Computed values

Compound, Symmetry, Case, Method, Remark, Result
hexagonal CdSe, #186, "γ-line for a rigid shift of 1/3[-1-123] on the (11-22) plane, d = 1.39 Å between the atomic planes on either side of the cut", PBEsol on r2SCAN geometries, not checked against measurements, unstable SFE with both in-plane and out-of-plane relaxation 780 mJ/m²
a free-standing (011) film of 12 cation layers cut from polar orthorhombic (Pca21) HfO2, -, "polar axis c, with 3 H2O taken up on each face and 1 × (H⁺ taken off on the positive face and H⁺ added on the negative face) per 37 Å² cell", r2SCAN+rVV10, not checked against measurements, mean metal–ligand bond distance ⟨d⟩ in metal layer 7 numbered from the positive polar face 2.131 angstrom; mean metal–ligand bond distance ⟨d⟩ in metal layer 8 numbered from the positive polar face 2.131 angstrom; mean metal–ligand bond distance ⟨d⟩ in metal layer 9 numbered from the positive polar face 2.130 angstrom; mean metal–ligand bond distance ⟨d⟩ in metal layer 10 numbered from the positive polar face 2.131 angstrom; mean metal–ligand bond distance ⟨d⟩ in metal layer 11 numbered from the positive polar face 2.130 angstrom; mean metal–ligand bond distance ⟨d⟩ in metal layer 12 numbered from the positive polar face 2.109 angstrom
Si-N bond breaking in silicon nitride (modeled by the cluster Si(NH2)3-NHSiH3) by H2O with assistance from F⁻ in aqueous solution, -, "3 additional explicit H₂O, etchant at 1 mol L⁻¹, associative reaction path", LC-ωPBE-D3(BJ)/SMD//B3LYP-D4, "this method missed its lab check; in ωB97M-V/SMD it lies below a neighboring minimum, so is no barrier from that side", "ΔG(TS3, H transfer) vs. separated reactants at 25 °C 44.9 kJ/mol; ΔG_TS4 relative to the sum of the isolated reactants (Si-N scission, T = 25 °C) 45.8 kJ/mol"
"a-InGaZnO4 (low density, 5.53 g/cc)", -, "O atom (bonded to 2 In and 1 Ga; 2.99 Å from the defect) at interstitial H (charge -1; as a hydroxyl; nearest metals Zn at 2.3 Å, In at 2.6 Å, Zn at 2.9 Å, In at 2.9 Å and Ga at 2.9 Å)", LAK on r2SCAN geometries, "such values missed their lab check; a learned potential made the glass; metals trap two of the electrons, and in HSE06 such forms are almost never as stable as charge +1", ¹⁷O quadrupole coupling C_Q (eQV_zz/h) 4.59 MHz
dimer-reconstructed Si(100)-(2×1) surface with each dimer atom capped by one I, -, "etch step (*Si)2(*SiI)SiI + I(g) → (*Si)2SiI2 + *SiI• (I• breaking the Si-Si dimer bond), surface area of 1.18 nm² per cell", rev-vdW-DF2//r2SCAN+rVV10, r2SCAN+rVV10 missed its lab check on barriers; a higher saddle may lie on the way; includes the strain of a crowded layer; semilocal DFT tends to lower or remove radicals' barriers; the saddle may be that of another motion; without the halogen atom's spin-orbit coupling, energy of the transition state relative to the isolated reactants 0.85 eV
hexagonal BN, -, "B vacancy defect (Vac_B), at the measured lattice, charge -2, spin 1/2, about Cs symmetry, nucleus: B with 3 N at 1.44 to 1.46 Å, 3.8 Å from the atom with the most spin, mean of 2 alike", DD-PBE0 on HSE06 geometries, -, isotropic hyperfine parameter a for ¹¹B 4.72 MHz; ¹¹B anisotropic hyperfine constant b (A∥ = a + 2b) 0.70 MHz; ¹¹B nuclear quadrupole coupling eQV_zz/h 3.70 MHz; integrated spin magnetization in the atom's Voronoi volume 0.003 electrons
gaseous GeHMe3, -, name: trimethylgermane, r2SCAN-D4//ωB97X-D3(BJ), not checked against measurements, ionization energy without geometry relaxation 10.01 eV; adiabatic IP 9.07 eV
cubic Rh, #225, substitutional Li atom (Li_Rh), DFT (r2SCAN), -, point-defect relaxation volume from a 216-site supercell calculation -2.0 Å³; shortest defect–Rh distance 2.68 angstrom; Bader net charge of the lithium atom forming the defect 0.85 e
gas-phase reaction TiF4 + NH3 → TiF3(NH2) + HF, -, -, ωB97M(2)//PBE0-D3(BJ), not checked against measurements, "molar enthalpy of reaction, Δ_rH_m, at 298 K 95.0 kJ/mol"
reaction H2NCH2CH2NH2(g) → NH2CH2CH2NH(g) + H(g), -, parent molecule: ethylenediamine, B2GP-PLYP-D3(BJ)//ωB97X-D3(BJ), not checked against measurements, D_0 4.12 eV
orthorhombic TiSi, #62, "O at a vacancy trap on the Si sublattice, O at a site neighboring 5 Ti", r2SCAN+rVV10 on rescaled r2SCAN geometries, not checked against measurements, "ZPE-uncorrected E_bind(O_i–vacancy) with attraction taken as positive 3.29 eV; zero-point-corrected vacancy binding energy E_bind of interstitial O (ZPE from r2SCAN, positive when binding is favorable) 3.32 eV"
bare Ru(0001), -, "reaction [C6H6N]* + Ru(PhEt)(Et-chd) → [C6H6N]Ru(PhEt)* + Et-chd (Ru(PhEt)(Et-chd) = (1-ethyl-1,4-cyclohexadiene)(ethylbenzene)ruthenium) at a full inhibitor layer of aniline (bound by aniline → C6H6N* + ½ H2; 1.9 per nm²), less one molecule per cell,, 1.57 nm² cell", optB88-vdW//r2SCAN+rVV10, not checked against measurements, reaction energy from the separated reactants to the separated products -1.43 eV
monoclinic ZrO2, -, "Mn replacing Zr (Mn_Zr), chemical potentials referenced to the elemental phases", rev-vdW-DF2 with HSE06 band edges, not checked against measurements, formation energy (E_F = E_g/2) 6.40 eV; defect charge state q (E_F at midgap) 0.00 e
the reaction CH3Br* → CH3* + Br* on Si-terminated tetragonal MoSi2(112), -, -, rev-vdW-DF2, not checked against measurements, "reaction energy relative to isolated adsorbed species, without coadsorbate interactions -2.27 eV"
polar Pca2₁ ZrO2 containing La on 6.25% of cation sites together with compensating O-site vacancies on 1.56% of O sites, -, "stress-free, single Zr30La2O63 special quasirandom structure, collective polarization reversal through the nonpolar tetragonal intermediate", DFT (PBEsol), the same calculation in r2SCAN+rVV10 missed its lab check; real films switch at far lower fields, "intrinsic E_c from the steepest slope of the path (forward) 8.1 MV/cm; intrinsic coercive field from the maximum slope of the switching path, backward 3.7 MV/cm"
2H-MoTe2, -, H replacing Te (H_Te), r2SCAN+rVV10 with HSE06 band edges, this method missed its lab check, (+/0) thermodynamic transition level above the valence band edge 0.46 eV; (+/0) thermodynamic transition level below the conduction band edge 0.73 eV; (0/-) thermodynamic transition level above the valence band edge 0.87 eV; (0/-) thermodynamic transition level below the conduction band edge 0.32 eV